Calculations on trigonal CsRbLiInH₆ (space group P3m1) (+1.6% biaxial strain parallel to (0001)) with r²SCAN yield a ΔE vs. the undeformed cell of 1.223 meV/atom and a direction-averaged in-plane stress σip (positive for tension) of 0.689 GPa. Calculations on c-BN (uniaxial strain ε = +1% along [001]) with GGA-PBEsol yield a ΔE vs. the undeformed cell of 1.265 meV/atom and a tension-positive uniaxial stress of 7.250 GPa.